First-principles data

the reaction cyclo[C(CHCH2)CHCHCHCH]* + O* → cyclo[C(CHCH)CHCHCHCH]* + OH* on Ru(10-11) by r²SCAN+rVV10//rev-vdW-DF2 (remark: the same calculation in rev-vdW-DF2 missed its lab check) -> E_a relative to separately adsorbed reactants 1.31 eV
the reaction MoOF4* + H* → MoOF3* + HF* on Mo(110) by optB88-vdW//rev-vdW-DF2 (remark: the same calculation in rev-vdW-DF2 missed its lab check; the saddle is only one stage's, and another may be higher; DFT didn't follow the whole path) -> E_a relative to separately adsorbed reactants 1.52 eV
the reaction Rh(EtCp)(CO)2* + O* → Rh(EtCp)(CO)* + CO2* on Rh(111) by optB88-vdW//rev-vdW-DF2 (remark: the same calculation in rev-vdW-DF2 missed its lab check) -> E_a relative to separately adsorbed reactants 1.30 eV
the reaction Ir(cod)(Cp)* + O* → Ir(cyclo[CCHCHCHCH])(cod)* + OH* on Ir(111), cod: 1,5-cyclooctadiene by rev-vdW-DF2 (remark: this method missed its lab check; a lower path, on which other bonds change too, may exist; only an estimate, as no saddle converged) -> E_a relative to separately adsorbed reactants 0.71 eV